Computed values

C4H14Li2O12P4 (C2/c)
functional: r2SCAN+SOC
energy separation of the spin-split valence bands: 0.00 meV
valence-band spin-splitting coefficient α: 0.00 eV Å
magnitude of the conduction-band spin splitting: 0.00 meV
conduction-band spin-splitting coefficient α: 0.00 eV Å

C4H10N4O2 (C2/c)
functional: r2SCAN+SOC
energy separation of the spin-split valence bands: 0.00 meV
valence-band spin-splitting coefficient α: 0.00 eV Å
magnitude of the conduction-band spin splitting: 0.00 meV
conduction-band spin-splitting coefficient α: 0.00 eV Å